LDA gives NSc3Y (Pm-3m) a V/N of 18.5 A^3/atom.
r²SCAN predicts that Zn3Zr (Pm-3m) has a V/N of 16.4 A^3/atom.